Simulation summary

Compound, Space group, Functional, Remark, Formation enthalpy [eV/atom]
intermetallic Gd3Co2Zn, P4/mmm, DFT (PBEsol), doubtful, -0.2
Sc2InAgSe4, P2/m, hybrid DFT (HSE06), doubtful: it includes the strain energy of another functional's geometry, -1.3
Cl2H10N2O4Si3, P-1, r²SCAN+D3(BJ), doubtful: it includes the strain energy of another functional's geometry, -0.2
CaGe2O7Ti, C2, DFT (PBEsol), -, -2.4
intermetallic Ti8NiCu3, P4/mmm, hybrid DFT (HSE06), doubtful: it includes the strain energy of another functional's geometry, -0.1
strontium rhodium cobalt nitride (Sr2RhCoN), P4/mmm, DFT (PBEsol), -, -0.1
Br2I4Rb2W, I4/mmm, hybrid DFT (HSE06), doubtful: it includes the strain energy of another functional's geometry, -0.9
C3Ge2Sn7, Cm, DFT (r2SCAN), -, 0.6
tungsten vanadium tin telluride (W2VSnTe8), P3m1, rev-vdW-DF2, -, 0.0
AgINi2O6, R3, vdW-DF2, not the ground state; doubtful: it includes the strain energy of another functional's geometry, -0.5
molybdenum cobalt nickel silicide (MoCoNiSi6), Imm2, DFT (r2SCAN), -, -0.2
intermetallic TaCu3Al, Cmcm, DFT (PBEsol), -, 0.0
CdGeRb2Te4, I-42m, MACE-MPA-0 (machine-learned potential), -, -0.6
CMo3N3Nb, Amm2, DFT-LDA, doubtful: it includes the strain energy of another functional's geometry, -0.6
Al2B5N4As3, Imm2, rev-vdW-DF2, -, -0.3
ScAgZnAl, F-43m, hybrid DFT (HSE06), -, -0.3